Simulation summary

| Formula | Space group | System | Method | Remark | Electron band mass [m₀] |
|---|---|---|---|---|---|
| LiAgHgBr4 | I-4 | - | r²SCAN+SOC | - | 0.36 |
| K4Zn2PbSn | Amm2 | - | EV93 | - | 0.60 |
| BaGe₇As₁₂ | No. 148 | - | r²SCAN | - | 0.50 |
| In₂AlGaSSe₃ | No. 6 | - | PBEsol+D3(BJ) | - | 0.17 |
| Cu₃AgCd₂I₈ | No. 5 | - | GFN1-xTB (tight binding) | - | 0.37 |
| scheelite-type ScVO4 | I41/a | - | LAK | doubtful | 3.63 |
| Al2PAs | Pca21 | - | LDA | - | 0.11 |
| SrCaW₂O₈ | No. 3 | - | r²SCAN | - | 2.68 |
| Li₂PdBr₆ | No. 162 | - | vdW-DF2 | doubtful | 2.09 |
| SrCa₃O₁₂ | No. 5 | - | GGA-PBEsol | - | 1.45 |
| CsRb₂Ag₃Bi₂ | No. 166 | - | r²SCAN | - | 0.30 |
| Sc₂Sb₂SeS₅ | No. 6 | - | LDA | - | 0.78 |
| Hf₃Pt₂Se₁₀ | No. 12 | - | vdW-DF-C09 | - | 0.60 |
| Mg₃BeTe₄ | No. 215 | - | GGA-PBEsol | - | 0.18 |
| SnTeS4 | C2/m | - | r²SCAN+D3(BJ) | doubtful | 0.48 |
| Ca₆SbP₅ | No. 157 | - | r²SCAN | - | 0.30 |
| P₂S₃ | No. 31 | 2D sheet, 1 layer | r²SCAN+D3(BJ) | - | 0.98 |
| Ba₈As₄SeS | No. 216 | - | HSE | - | 0.40 |
| Li₂TlCl₃ | No. 71 | - | r²SCAN | - | 0.56 |
| KRb3Li4Te4 | I4mm | - | GGA-PBEsol | - | 0.23 |
| CsTiO₆I | No. 149 | - | r²SCAN+D3(BJ) | - | 0.87 |
| TlInAs₂P₄Se₁₂ | No. 1 | - | r²SCAN | - | 0.49 |
| Sn₃Pt₂S₁₀ | No. 12 | 2D sheet, 1 layer | r²SCAN+rVV10 | doubtful | 0.95 |
| Mg₄Hg₆Te₃S₅Se₂ | No. 5 | - | GGA-PBEsol | doubtful: the gap is so narrow that the bands may be inverted | 0.05 |
| ZrTiS₄ | No. 10 | - | r²SCAN+D3(BJ) | - | 0.61 |
| RbNaCdO₂ | No. 15 | - | r²SCAN | - | 0.34 |
| Be₂Si₂AsP₃ | No. 5 | - | GAM | - | 0.40 |
| Ba₄Zn₄P₂BiSbO₂ | No. 1 | - | r²SCAN | - | 0.27 |
| KCl2F | P4/mmm | - | HSE | - | 0.63 |
| Be₂SnSiSb₂As₂ | No. 1 | - | r²SCAN | - | 0.28 |
| TiSi₂C₃ | No. 44 | - | GGA-PBEsol | - | 0.37 |
| CrClBr₂ | No. 12 | - | r²SCAN+rVV10 | doubtful | 1.79 |